[DFT-r2SCAN] V₂FeCo₉ in P4/mmm, No. 123: site-projected magnetic moment of V = -1.17 μB, site-projected magnetic moment of Fe = 3.03 μB
[r2SCAN+U] Sr₂AcUO₆ in P2₁/c, No. 14: site-projected magnetic moment of U = 0.90 μB
[DFT-r2SCAN] VNi₅Ir₆ in Immm, No. 71: site-projected magnetic moment of V = -0.05 μB
[r2SCAN+U] TlSnVF₆ in P1, No. 1: site-projected magnetic moment of V = 1.48 μB
[DFT-r2SCAN] Sc₂MnSi in Amm2, No. 38: site-projected magnetic moment of Mn = 3.49 μB
[r2SCAN+U] SrLaTi₂O₆ in I-42m, No. 121: site-projected magnetic moment of Ti = 0.36 μB
[DFT-r2SCAN] Cs₃KCd₂F₉ in P-3m1, No. 164: site-projected magnetic moment of Cd = 0.11 μB
[DFT-r2SCAN] Sr₄MgAu in P2₁/m, No. 11: site-projected magnetic moment of Mg = 0.06 μB